## MnSe2O6 (P21/c)
DFT-PBE results
net moment: 0.33 μB per atom

## SrV2Si2O8 (P-3)
DFT (r2SCAN) results
net moment: 0.31 μB per atom